The etch step (*O)3SiF + HF(g) + NH3(g) → (*O)2SiF2 + *OH + NH3(g) (HF breaking the Si-O back bond, with NH3 as the proton's relay) on amorphous SiO2 surface bearing 1.4 free OH groups per square nanometer (at the Si that starts bonded to F at 1.58, O at 1.63, O at 1.63 and O at 1.65 Å, whose 1.65 Å bond breaks, 1.45 nm² cell) was studied in r2SCAN+rVV10 (remark: one patch of a glass that a learned potential made; one site of one small amorphous model; the saddle covers only a later part of the step; the surface is metastable, as it has a lower form), where its zero-point correction to the activation barrier (from the start of the path) equals -0.04 eV and its ZPE correction to the transition-state energy relative to the separated reactants equals 0.22 eV.